Calculated properties

1. Fe13Ir3 (Pm-3m, no. 221): r2SCAN net magnetic moment μ 2.43 μB per atom
2. Ba2O(OH)2 (C2/m, no. 12): r2SCAN net magnetic moment μ 0.00 μB per atom
3. HfBi2 (P-3m1, no. 164): r²SCAN+D4 net magnetic moment μ 0.00 μB per atom
4. Mg2Ni3Si-type Sm2Rh3Ga: r2SCAN (remark: 4f moments left out) net magnetic moment μ 0.00 μB per atom
5. RbLiSe2O7 (P-1): r2SCAN net magnetic moment μ 0.00 μB per atom
6. TlAsO2 (Pbcm, no. 57): r2SCAN net magnetic moment μ 0.00 μB per atom
7. GdIrIn (P-62m, no. 189): r²SCAN+rVV10 net magnetic moment μ 0.00 μB per atom
8. Y3NbO7 (C2221, no. 20): HSE06 net magnetic moment μ 0.00 μB per atom
9. ordered Ag2Te0.5Se2.5 (P-1, no. 2): r2SCAN net magnetic moment μ 0.00 μB per atom
10. WCo23Rh24As24 (Pm, no. 6): r2SCAN (remark: the magnetic order is undecided) net magnetic moment μ 0.20 μB per atom
11. Bi2GeO5 (Cmc21): r²SCAN+rVV10 net magnetic moment μ 0.00 μB per atom
12. W2Ga (P-3m1, no. 164): r2SCAN net magnetic moment μ 0.00 μB per atom